DFT results

the reaction Ni(acac)2* → Ni(CH3C(O)CHC(CH2)O)(acac)* + H* on Ni/Si-terminated NiSi(111) precovered with 5.2 Cl per nm² (1.54 nm² cell, acac: acetylacetonate) was studied in rev-vdW-DF2 (remark: this method missed its lab check on clean surfaces' barriers; the layer rearranges into a higher form than its reference, and a lower one may exist; the search may have missed a lower arrangement of the layer; it binds differently on the clean surface), where its coverage-induced shift of the transition-state energy from its clean-surface value, both relative to the gas phase equals 2.06 eV.
the reaction Rh(C2H4)2(Cp)* → Rh(cyclo[CCHCHCHCH])(C2H4)2* + H* on Rh(211) precovered with 7.9 NH per nm² (cell cross-section 1.78 nm^2) was studied in r2SCAN+rVV10//rev-vdW-DF2 (remark: the same calculation in rev-vdW-DF2 missed its lab check on clean surfaces' barriers; the clean surface was searched harder than the layer; the slab's lower magnetic state isn't used; it binds differently on the clean surface; the clean surface's value is doubtful), where its coverage-induced shift of the transition-state energy from its clean-surface value, both relative to the gas phase equals 2.82 eV.